[GGA-PBEsol] monoclinic MgCu₂SnSe₃Te [Cm, monoclinic]: VRH shear modulus G = 19.55 GPa, Young's modulus (Voigt–Reuss–Hill average) = 52.64 GPa, Poisson's ratio from the Hill-averaged bulk and shear moduli = 0.346, polycrystalline longitudinal sound velocity = 3.968 km s⁻¹, transverse sound velocity v_t of the polycrystalline aggregate = 1.924 km s⁻¹, θ_D^el = 220.3 K
[GW (G0W0@HSE06)] pseudocubic Si₃P₄ [P4̄3m, cubic]: calculated energy gap = 1.22 eV
[SevenNet-0 (machine-learned potential)] Heusler FeCo₂Ge [Fm3̄m, cubic], +1.2% axial strain in the [110] direction: wavenumber of the lowest-lying optical phonon at the Brillouin zone centre (negative if imaginary) = 85.52 cm⁻¹
[r²SCAN] tetragonal indium gallium arsenide (InGa₂As₃) [I4̄m2, tetragonal]: ΔE_f = -0.42 eV/atom
[PET-OMat-S (machine-learned potential)] La2IrAg [R3m]: VRH shear modulus G = 19.48 GPa, Young's modulus (Voigt–Reuss–Hill average) = 51.27 GPa, stiffness matrix element C11 = 70.36 GPa, stiffness matrix element C12 = 39.21 GPa, stiffness matrix element C13 = 31.34 GPa, stiffness matrix element C33 = 73.51 GPa
[DD-RSH-CAM] trigonal hafnium tin carbide (HfSn₂C₃) [P3m1, trigonal]: calculated energy gap = 1.87 eV
[r²SCAN] orthorhombic barium calcium sulfide (Ba₂CaS₃) [Immm, orthorhombic]: mean atomic volume = 29.8 Å^3/atom
[MS2] hexagonal tantalum diboride, [112̄0] axis strained by -3%, remaining dimensions unchanged: near-Fermi-level density of states (DOS, window half-width ≈ 0.2 eV) = 0.324 states/eV per atom, mean carrier speed at the Fermi energy = 9.032 10⁵ m/s
[BEEF-vdW] YLuZnIn [I-4m2]: near-Fermi-level density of states (DOS, window half-width ≈ 0.4 eV) = 0.677 states/eV per atom, mixing enthalpy with respect to Fm3̄m Y₂ZnIn and Fm3̄m Lu₂ZnIn = 0.486 meV atom⁻¹
[TASK] rhombohedral BiSc₃S₂Te₄ [R3m, rhombohedral]: reciprocal of the direction-averaged inverse hole effective mass = 0.368 m0
[PET-OMat-S (machine-learned potential)] tetragonal ordered Al₃Mo₀.₅W₀.₅Co₂ [I4/mmm, tetragonal]: stiffness matrix element C44 = 129.6 GPa, Poisson's ratio from the Hill-averaged bulk and shear moduli = 0.296, polycrystalline longitudinal sound velocity = 6.373 km s⁻¹, transverse sound velocity v_t of the polycrystalline aggregate = 3.427 km s⁻¹, θ_D^el = 486.4 K
[PET-OMAD-S (machine-learned potential)] trigonal scandium gallium aluminum nitride (Sc₃GaAl₂N₆) [P3̄m1, trigonal]: mean atomic volume = 9.9 Å^3/atom